First-principles data

formula; symmetry; case; theory; remark; calculated band gap [eV]
Co4ZnGa3; P4/mmm; -; HISS; -; 0.00
tetragonal MgZrN2; I4_1/amd; (101) surface, slab thickness = 4.0 Å; r2SCAN; -; 2.13
PdCu4Zn5; -; (110) thin film, approximately 8 Å thick, with Al on the outermost Zn sites; PBEsol; -; 0.00
tetragonal actinium oxybromide (AcOBr); P4/nmm; (100) surface, slab thickness = 10.7 Å; HSE12s; -; 4.83
trigonal Ca2SnTe3; P-3m1; (11-20) surface, slab thickness = 13.4 Å; HISS; -; 1.84
VMnFeGa; F-43m; (110) surface, 4.0 Å film; r2SCAN+rVV10; doubtful; 0.00
hexagonal ZrPdSn; P6_3/mmc; -; HSE06; -; 0.00
Ca3Ni4In4; I-43m; -; HSE06; -; 0.00
WSiGe; P3212; -; MN15; -; 1.65
orthorhombic calcium zirconium oxide (CaZrO3); Cmcm; -; LDA; -; 2.94
tetragonal TiV2; I4/mmm; -; HSE06; -; 0.00
tetragonal ordered Ge0.5Si0.5O2; P-42_1m; (001) surface, slab thickness = 16.7 Å; HSE06@PBE; -; 2.92
orthorhombic Cu2GeSTe2; Imm2; (100) surface, slab thickness = 4.2 Å; r2SCAN; -; 0.94
monoclinic Nb2VC2; C2/m; (001) surface, slab thickness = 5.5 Å; HSE06; -; 0.00
Ba2Pd6GaAl; R-3; (11-20) surface, 10.0 Å film; r2SCAN; -; 0.00
cubic Nb4SbSe8; F-43m; (001) surface, slab thickness = 5.3 Å; HISS; -; 0.00
ZrMo2O8; P-3m1; -; HSE06+D3; -; 4.74
trigonal Cd3S2Te; P3m1; -; HSE06; -; 0.75
monoclinic BaSbAs2; C2/m; -; WC; -; 0.00
monoclinic TiMo8; C2/m; (010) surface, slab thickness = 6.6 Å; N12; -; 0.00
NbFeGe; Pnma; (001) surface, 10.5 Å film; r2SCAN+rVV10; -; 0.00
monoclinic FeCoPt2; Cm; (010) surface, slab thickness = 6.7 Å; r2SCAN; -; 0.00
PbSn2Te3; Immm; (100) surface, 4.5 Å film; PBEsol; -; 0.69
trigonal ScPbIO6; P312; (11-20) surface, slab thickness = 5.4 Å; mBEEF; -; 2.44